Crystal	Symmetry	Case	Functional	Result	observed
MnAl	Pm-3m	-	r2SCAN+rVV10	largest spin moment on one atom 3.254 μB	MnAl (τ, P4/mmm): ordered moment 1.94 μB (for Mn)
Mn4Ni3Pd	Im-3m	at 12 GPa	PBE	density of states within about 0.4 eV of the Fermi level 0.711 states/eV per atom; largest spin moment on one atom 3.636 μB	-